{"compound": "bare, unpassivated (100) TiN", "system": "surface Ti atom (bonded to H and 5 N; 0.1 Å above the adsorbate-free surface's top heavy atom; one of 2 alike) beside the adsorbed product of the step H2 → H* + H* (H2 dissociates at a bond to H), at a coverage of 0.86/nm²", "method": "PBEsol ΔSCF on r²SCAN+rVV10 geometries", "remark": "its lab check passed, but had no case like this; its calibration, in a metal, may not carry over; the product may have lower forms", "Ti 2p3/2 binding energy (referenced to the Fermi level, calibrated to one measured line) [eV]": 454.87}
{"compound": "bare C54-TiSi2(001)", "system": "surface Ti atom (bonded to 5 Si, and to 2 C of the adsorbate; level with the adsorbate-free surface's top heavy atom) beside intact adsorbed Mo(CO)6, coverage 0.64 per nm²", "method": "r²SCAN ΔSCF on r²SCAN+rVV10 geometries", "remark": "its lab check passed, but had no case like this; the thin slab distorts; the surface is metastable, as it has a lower form; its calibration, in a metal, may not carry over; at best metastable, as a reacted form is lower", "Ti 2p3/2 binding energy (referenced to the Fermi level, calibrated to one measured line) [eV]": 454.06}
{"compound": "hydroxylated α-Al2O3(0001) slab carrying 15.3 bridging OH groups per square nanometer of surface", "system": "Ti atom (bonded to 4 O, and to O of the surface) of intact adsorbed Ti(OMe)4, at a coverage of 0.73/nm²", "method": "r²SCAN ΔSCF on r²SCAN+rVV10 geometries", "remark": "its lab check passed, but had no case like this; its calibration, in a metal, may not carry over; less sure, as electrons probably drifted into a level that the hole pulls down; less sure for a transition metal in a compound", "E_B(Ti 2p3/2) (adsorbate-free surface E_vac = 0, calibrated to one experimental line) [eV]": 462.10}
{"compound": "orthorhombic Hf0.5Zr0.5O2 between TiN(111) electrodes", "system": "Ti atom (bonded to 2 O at 2.01 to 2.12 Å, 3 N at 2.07 to 2.16 Å and 1 Al at 2.88 Å; bonded to the added Al; in the electrode's outer plane that the polarization points towards) at Al on Zr's site (2.8 Å into the orthorhombic Hf0.5Zr0.5O2 from the electrode's outer plane that the polarization points towards) in a stack", "method": "LAK ΔSCF on r²SCAN geometries", "remark": "atoms' shifts narrowly missed their lab check; one small model of the interface; the stack's own moments are left out", "Ti 2p3/2 BE (vs. E_F, calibrated to one measured line) [eV]": 454.87, "Ti 2p CLS vs. the average BE in the defect-free electrode interior [eV]": -0.12}
{"compound": "adsorbate-free Ti(0001)", "system": "surface Ti atom (bonded to 9 Ti, and to O of the adsorbate; level with the adsorbate-free surface's top heavy atom; one of 3 alike) beside reacted acetic acid (split into C2H3O (on Ti) and OH (on Ti)), at a coverage of 0.84/nm²", "method": "RPBE ΔSCF on r²SCAN+rVV10 geometries", "remark": "its lab check passed, but had no case like this; other products may be lower", "Ti 2p3/2 binding energy (referenced to the Fermi level, calibrated to one measured line) [eV]": 453.82, "Ti 2p3/2 binding energy shift relative to the substrate peak [eV]": 0.09}
{"compound": "hydroxylated anatase TiO2(001), with 4.7 terminal OH per nm²", "system": "surface Ti atom (bonded to 5 O, and to N of the adsorbate; 1.6 Å below the adsorbate-free surface's top heavy atom) beside intact adsorbed aniline, coverage 0.78 per nm²", "method": "r²SCAN ΔSCF on r²SCAN+rVV10 geometries", "remark": "the real surface's full reconstruction is left out; its calibration, in a metal, may not carry over; less sure, as electrons probably drifted into a level that the hole pulls down; less sure for a transition metal in a compound", "E_B(Ti 2p3/2) (adsorbate-free surface E_vac = 0, calibrated to one experimental line) [eV]": 463.25}